Computed values

With r²SCAN, we obtain for rhombohedral Nb2VMo2 intermetallic in R-3m, rhombohedral a σ_abs/V for a small spherical nanoparticle in water at λ = 400–700 nm of 11 μm²/μm³ and a σ_abs/V for a small spherical nanoparticle in water at λ = 700–1350 nm of 3.5 μm²/μm³.

Calculations on tetragonal Mo4Rh5Zn intermetallic in P4/mmm, tetragonal with r²SCAN yield a σ_abs/V for a small spherical nanoparticle in water at λ = 400–700 nm of 7.9 μm²/μm³ and a σ_abs/V for a small spherical nanoparticle in water at λ = 700–1350 nm of 3.1 μm²/μm³.

With r²SCAN, we obtain for cubic SrAu4Sn intermetallic in F-43m, cubic a σ_abs/V for a small spherical nanoparticle in water at λ = 400–700 nm of 16 μm²/μm³ and a σ_abs/V for a small spherical nanoparticle in water at λ = 700–1350 nm of 6.0 μm²/μm³.

Calculations on tetragonal BaCaIr2Si2 (barium calcium iridium silicide) in P4mm, tetragonal with r2SCAN+rVV10 yield a σ_abs/V for a small spherical nanoparticle in water at λ = 400–700 nm of 21 μm²/μm³ and a σ_abs/V for a small spherical nanoparticle in water at λ = 700–1350 nm of 6.7 μm²/μm³.